DFT results

| crystal | system | method | mean Bader charge of Zn [e] | mean Bader charge of Sc [e] | mean Bader charge of O [e] |
|---|---|---|---|---|---|
| layered hexagonal (held flat) ZnO with Sc on 4.17% of the cation sites and compensating vacancies on 2.08% of the cation sites | stress-free, one quasi-random Zn45Sc2O48 cell | r2SCAN+rVV10 | 1.31 | 2.04 | -1.31 |